Simulation summary

compound	symmetry	method	remark	enthalpy of mixing ΔH_mix from the Cmcm end members Zr3Co2Si3 and Ti3Co2Si3 [meV atom⁻¹]
Co2Ti2ZrSi3	Cmcm, orthorhombic	BEEF-vdW	doubtful: it includes the strain energy of another functional's geometry	6.901